{"formula": "RhNbSe2Te2", "sg": "Pm", "case": "sheet, 2 layers", "xc": "LDA+SOC", "N(E) within ~0.2 eV of EF [states/eV per atom]": 0.170}
{"formula": "SrPd₄Si₄", "case": "film, in (100) orientation,, about 8 Å thick (on the ordered crystal's own axes), with Cu for the outermost Pd", "xc": "HSE06", "N(E) within ~0.2 eV of EF [states/eV per atom]": 0.214}
{"formula": "BaAu₂VSe₄", "sg": "No. 23", "xc": "PBEsol", "N(E) within ~0.2 eV of EF [states/eV per atom]": 0.452, "spin polarization near the Fermi level [%]": 96.43, "largest atomic spin magnetic moment [μ_B]": 1.081}
{"formula": "(110) Mg₃Tb surface", "sg": "No. 225", "case": "5.1 Å film", "xc": "PBEsol+SOC", "remark": "doubtful", "N(E) within ~0.2 eV of EF [states/eV per atom]": 2.625}
{"formula": "(110) Mg₂PdBi surface", "sg": "No. 123", "case": "9.3 Å film", "xc": "r2SCAN", "remark": "doubtful", "N(E) within ~0.2 eV of EF [states/eV per atom]": 0.481}
{"formula": "(100) Sr₂Pt₂In surface", "sg": "No. 15", "case": "9.9 Å film", "xc": "HSE06", "N(E) within ~0.2 eV of EF [states/eV per atom]": 0.431}
{"formula": "Sr4RhAg2", "sg": "C2/m", "case": "(110) surface, 8.8 Å film", "xc": "r2SCAN+rVV10", "N(E) within ~0.2 eV of EF [states/eV per atom]": 0.649}
{"formula": "(001) CuIn₄ surface", "sg": "No. 125", "case": "11.5 Å film", "xc": "HSEsol", "N(E) within ~0.2 eV of EF [states/eV per atom]": 0.419}
{"formula": "(100) NbZnGa surface", "sg": "No. 129", "case": "9.2 Å film", "xc": "optB88-vdW", "N(E) within ~0.2 eV of EF [states/eV per atom]": 0.590}
{"formula": "(112̄0) Ta₂WN₃ surface", "sg": "No. 187", "case": "4.4 Å film", "xc": "PBEsol", "N(E) within ~0.2 eV of EF [states/eV per atom]": 0.896}
{"formula": "(100) RuFeSi surface", "sg": "No. 63", "case": "5.7 Å film", "xc": "rVV10+SOC", "N(E) within ~0.2 eV of EF [states/eV per atom]": 0.936, "largest atomic spin magnetic moment [μ_B]": 2.477, "largest orbital moment magnitude on any atom [μ_B]": 0.068}
{"formula": "Ir5Rh4", "sg": "Immm", "case": "(001) surface, 11.4 Å film", "xc": "HSE06", "N(E) within ~0.2 eV of EF [states/eV per atom]": 0.891}